DFT results

LDA predicts that the ruthenium monohydride (110) surface in Fm-3m, No. 225 (7.0 Å film) has an electronic DOS in a window of about ±0.2 eV centered on the Fermi energy of 0.879 states/eV per atom. r²SCAN predicts that the (001) surface of Y3Co in Pnma (15.4 Å film) has an electron work function of 3.36 eV. r²SCAN gives Cd substituting for In (site 2 of 2) in Sc3In2Al3N8 in R3m (16.7% Cd) a theoretical maximum gap around the Fermi energy of 1.282 eV and a theoretical occupied-unoccupied gap of 0.000 eV. PBEsol gives a neutral As vacancy in LaRu2SiAs in I4mm (25-atom cell) an electronic DOS in a window of about ±0.4 eV centered on the Fermi energy of 0.630 states/eV per atom. PBEsol predicts that Ni<sub>2</sub>PtMo in I-4m2, No. 119 has a formation energy from the elements of -0.21 eV per atom. HSE06 predicts that the SnZnIrSr (11-20) surface in R3m, No. 160 (4.4 Å film) has an electron work function of 3.13 eV. HSE06 predicts that BaTiP2S8 in P-3 has a theoretical maximum gap around the Fermi energy of 1.566 eV and a theoretical occupied-unoccupied gap of 1.566 eV. vdW-DF3-opt1 gives the Bi<sub>2</sub>AuSr (100) surface in P4/nmm, No. 129 (9.5 Å film) (remark: doubtful: it includes the strain energy of another functional's geometry) a surface energy γ of 0.58 J/m². r2SCAN+SOC gives vanadium incorporated on the Ir sublattice (site 1 of 2) in IrTa in Pmma, No. 51 (1 in 12) an electronic DOS in a window of about ±0.4 eV centered on the Fermi energy of 0.758 states/eV per atom. r²SCAN predicts that neutral H in an interstitial position in CuYS<sub>2</sub> in P2<sub>1</sub>/c, No. 14 (32-atom cell) has a maximum displacement of a host atom from its unrelaxed position of 0.383 angstrom. r²SCAN gives AuAgCs<sub>2</sub>Cl<sub>6</sub> in I4/mmm, No. 139 a lattice parameter along the a axis of 7.321 angstrom and a lattice constant c of 11.18 angstrom. As measured, it has a = 7.38, c = 11.01 Å (tetragonal perovskite superlattice). AM05 gives Zn<sub>3</sub>Ru<sub>6</sub>V<sub>2</sub>Nb in Immm, No. 71 (remark: doubtful: it includes the strain energy of another functional's geometry) an enthalpy of mixing ΔH<sub>mix</sub> from the Fm-3m end members NbRu<sub>2</sub>Zn and VRu<sub>2</sub>Zn of 4.759 meV/atom.